inverse spinel iron orthotitanate (space group Imma, No. 74)
functional: r2SCAN
magnetic moment per atom: 0.1 μ_B/atom
experiment: Fe2TiO4 (ulvöspinel, Fd-3m): saturation moment per atom 0.029 μB (in a saturating field, approximate; weak net moment of a nominal antiferromagnet)